First-principles data

crystal	system	method	remark	relative enthalpy at 298 K (vs. separated reactants) [kJ mol⁻¹]
gas-phase NbBr5···SiH(CH3)3 adduct formed prior to ligand exchange to NbHBr4 and SiBr(CH3)3	S = 0	ωB97M-V//ωB97X-D3(BJ)	not checked against measurements	-47.0